Computed values

| Formula | Space group | System | lab value | Theory | Result |
|---|---|---|---|---|---|
| La4TeS3 | P6_3/mmc | - | - | r²SCAN | crystal density 5.86 g/cm3; energy above the lowest-energy combination of other phases 12 meV/atom; atomisation energy per atom 5.63 eV per atom; DOS at the Fermi level 0.36 per eV per atom |
| Y3TaO7 | C2221 | no spin | - | r²SCAN | crystal density 6.35 g/cm3; atomisation energy per atom 7.37 eV per atom |
| calcium-ferrite-type CaGa2O4 | - | - | - | r²SCAN | crystal density 5.61 g/cm3; energy above the lowest-energy combination of other phases 0 meV/atom; atomisation energy per atom 5.16 eV per atom |
| Ta2VC3 | C2/m | - | - | r²SCAN | crystal density 11.79 g/cm3; energy above the lowest-energy combination of other phases 45 meV/atom; atomisation energy per atom 7.85 eV per atom; DOS at the Fermi level 0.31 per eV per atom |
| Cs2MnF6 (cesium hexafluoromanganate(IV)) | Fm-3m | - | density = 4.068 g/cm³ (K2PtCl6 type, X-ray density) | r²SCAN+U | crystal density 4.03 g/cm3; energy above the lowest-energy combination of other phases -63 meV/atom |
| Hf2BBi | P6_3/mmc | - | - | r²SCAN+rVV10 | crystal density 12.61 g/cm3; energy above the lowest-energy combination of other phases -14 meV/atom; atomisation energy per atom 6.14 eV per atom; DOS at the Fermi level 0.47 per eV per atom |
| CuMg2Nb2O8 | C2/c | - | - | r²SCAN | crystal density 4.95 g/cm3; energy above the lowest-energy combination of other phases 68 meV/atom; atomisation energy per atom 5.89 eV per atom |
| HgCo(SeCN)4 (cobalt mercury selenocyanate) | I-4 | - | - | r²SCAN+rVV10 | crystal density 3.96 g/cm3; energy above the lowest-energy combination of other phases 383 meV/atom; atomisation energy per atom 4.50 eV per atom |